Simulation summary

r²SCAN+rVV10 predicts that (NH4)2Nd2(CO3)(C2O4)3·2H2O (P-1) (remark: 4f levels left out) has a dE_g/dP of -9.6 meV/GPa, a computed dE_g/d ln V of 0.34 eV, a computed direct-gap volume deformation potential a_V of 0.30 eV and a bulk modulus (K) of 35.3 GPa. r²SCAN predicts that Zr2V3Rh (R-3m, rhombohedral) has a number of 4d electrons per zirconium atom in filled states of 3.1, an occupied Zr 4d band center relative to the Fermi level of -1.58 eV, a number of 3d electrons per vanadium atom in filled states of 3.9, an occupied V 3d band center relative to the Fermi level of -1.33 eV, a number of 4d electrons per rhodium atom in filled states of 8.2 and an occupied Rh 4d band center relative to the Fermi level of -3.46 eV. r²SCAN predicts that Ca3HfZr2N6 (C2/m) has an n-type DOS effective mass of 0.83 m_0, a 300 K effective density of conduction-band states N_C of 1.9e+19 per cm³, an energy distance from the lowest conduction band to the next of 1.03 eV, an effective hole mass of 0.52 m_0, a m*_DOS,h of 0.87 m_0 and a hole effective density of states (Nv) at 300 K of 2e+19 per cm³. r²SCAN gives BaFe2AsN2 (P21/m) a distance between the nearest iron and nitrogen atoms of 1.75 angstrom, a distance between the nearest iron and arsenic atoms of 2.40 angstrom and a distance between the nearest barium and nitrogen atoms of 2.79 angstrom. r²SCAN+rVV10 shifted to the HSE06 gap gives C17H19NO2 (P2_1, monoclinic) a n(589 nm) at 27° from the a axis of 1.74, a refractive index for 589 nm light polarised parallel to the b-axis of 1.76 and a refractive index n for 589 nm light polarised at 32° to the c axis of 1.98. r²SCAN gives Ba2Hg3Pd7O14 (C2/m, monoclinic) an interband contribution to ε_2 at 0.5 eV of 0.99, an interband contribution to ε_2 at 0.75 eV of 0.99, an interband contribution to ε_2 at 1 eV of 1.6, an interband contribution to ε_2 at 1.25 eV of 3.6, an interband contribution to ε_2 at 1.5 eV of 4.6 and an interband contribution to ε_2 at 2 eV of 8.1. r²SCAN gives Na2Cd(SO4)2 (sodium cadmium sulfate) (C2/c, monoclinic) a number of 4d electrons per cadmium atom in filled states of 10, a normalized first moment of the occupied Cd 4d projected density of states about the VBM of -5.98 eV, a number of 3p electrons per sulfur atom in filled states of 1.2, a normalized first moment of the occupied S 3p projected density of states about the VBM of -6.02 eV, a number of 2p electrons per oxygen atom in filled states of 5.0 and a normalized first moment of the occupied O 2p projected density of states about the VBM of -2.79 eV. r²SCAN gives Ti4TaNb2 (P-1) an elastic modulus c44 of 40.2 GPa, an elastic modulus c55 of 32.4 GPa, an elastic modulus c66 of 45.7 GPa, an elastic modulus c14 of -0.7 GPa, an elastic modulus c15 of -2.3 GPa and an elastic modulus c16 of 2.4 GPa. HSE06 predicts that C11H11F5O3S (P-1) has a computed E_gap of 3.27 eV. HSE06 predicts that Na2PbNiF8 (Cmmm) has a computed minimum direct band gap of 2.75 eV and a computed band gap with SOC of 2.75 eV. HSE06 predicts that Na5LiFe2(CO3)2(PO4)2 (Pm, monoclinic) has a size of the largest magnetic moment inside any iron atomic sphere of 3.43 Bohr magnetons. r²SCAN+rVV10 gives C26H34Br4Ru2 (P-1, triclinic) an average electron effective mass of 4.40 m_0. r²SCAN gives Ba2Pd6AgGe (C2/m) a distance between the nearest palladium and germanium atoms of 2.44 angstrom, a distance between the nearest palladium and silver atoms of 2.72 angstrom and a distance between the nearest barium and palladium atoms of 3.22 angstrom. r²SCAN gives Mg2Ag3Ga (P2/m, monoclinic) an ε_1 at 633 nm of -15 and an imaginary part of the relative permittivity at 633 nm of 23. r²SCAN gives YIrAl4Si2 (P4/mmm, tetragonal) a smallest silicon–silicon separation d_min of 2.29 angstrom, a distance between the nearest iridium and aluminum atoms of 2.49 angstrom and a distance between the nearest yttrium and silicon atoms of 3.16 angstrom. r²SCAN gives HfVN (P4/nmm, tetragonal) a magnitude of e²qQ/h at the V site of 0.447 MHz, a position of the highest-frequency peak in the vanadium NQR spectrum of 0.096 MHz and an EFG tensor eigenvalue V_zz for N of -0.02 ×10²¹ V/m². r²SCAN predicts that Yb3Pt2Ga9 (Immm, orthorhombic) has an interband contribution to ε_2 at 3 eV of 16 and an interband contribution to ε_2 at 5 eV of 8.1. r²SCAN gives NaTiSe2 (R-3m) a Ti 3d projected DOS at the Fermi level (states/eV per Ti atom) of 0.92 and a Se 4p projected DOS at the Fermi level (states/eV per Se atom) of 0.10. r²SCAN predicts that TiCu5Sn2 (P4/mmm, tetragonal) has a number of 5p electrons per tin atom in filled states of 3.5 and an occupied Sn 5p band center relative to the Fermi level of -4.10 eV. r²SCAN+rVV10 predicts that C12H22Si2 (P2_1/c, monoclinic) has an n-type DOS effective mass of 7.8 m_0, a 300 K effective density of conduction-band states N_C of 5.5e+20 per cm³, an energy distance from the lowest conduction band to the next of 0.00 eV, an effective hole mass of 5.1 m_0, a m*_DOS,h of 4.3 m_0 and a hole effective density of states (Nv) at 300 K of 2.2e+20 per cm³. r²SCAN gives Tl3Sc2SbS6 (C2/m, monoclinic) a distance between the nearest scandium and sulfur atoms of 2.61 angstrom, a distance between the nearest antimony and sulfur atoms of 2.72 angstrom and a distance between the nearest thallium and sulfur atoms of 3.15 angstrom. r²SCAN gives W2Rh3B5 (Imm2, orthorhombic) a ΔE_f of -0.35 eV/atom. r²SCAN+rVV10 predicts that NbTe4 (niobium tetratelluride) (P4/mcc, tetragonal) has a mean Nb Bader volume of 14.8 Å3 and a mean Te Bader volume of 33.1 Å3. r²SCAN gives Ta2O5 (tantalum pentoxide) (Pbam, orthorhombic) a dE_g/dP of 84.5 meV/GPa, a computed dE_g/d ln V of -1.83 eV, a computed direct-gap volume deformation potential a_V of -1.83 eV and a bulk modulus (K) of 21.6 GPa. r²SCAN predicts that NiRh7 (Fm-3m, cubic) has a λ_dip (reflectance) of 400 nm and a reflectance at the dip of 73 %. r²SCAN predicts that Nb3WRe (Cmcm, orthorhombic) has a N(E_F) of 0.53 per eV per atom. r²SCAN+U gives MgZnNiF6 (P-31c, trigonal) an EFG tensor eigenvalue V_zz for Mg of 0.38 ×10²¹ V/m², an EFG asymmetry (Mg) of 0.00, a magnitude of e²qQ/h at the Mg site of 1.84 MHz, a position of the highest-frequency peak in the magnesium NQR spectrum of 0.553 MHz, an EFG tensor eigenvalue V_zz for Zn of 1.49 ×10²¹ V/m² and an EFG asymmetry (Zn) of 0.00. r²SCAN+U gives MgNi2O4 (I41/a) a total magnetic moment per atom of 0.29 μB/atom. r²SCAN gives Mn4AuS8 (F-43m) an ε_1 at 633 nm of 5.3 and an imaginary part of the relative permittivity at 633 nm of 11. r²SCAN+rVV10 gives BaAg2TiSe3S (P1, triclinic) a ΔE_f of -1.15 eV/atom. r²SCAN gives BaAg2ZrF8 (P2/m, monoclinic) a Pugh's ratio B/G of 2.96, a longitudinal sound velocity of 3.41 km s⁻¹, a shear wave velocity of 1.65 km s⁻¹, an average elastic wave velocity v_m of 1.85 km s⁻¹, a Debye temperature of 218 K and an amorphous limit of the lattice thermal conductivity of 0.58 W m-1 K-1. HSE06 gives K2In2GeO6 (C2/m, monoclinic) a computed minimum direct band gap of 4.05 eV and a computed band gap with SOC of 3.94 eV.